Simulation summary

| Formula | Symmetry | Theory | Formation energy [eV per atom] |
|---|---|---|---|
| Ga4Te3SSe2 | Cm | PBEsol | -0.39 |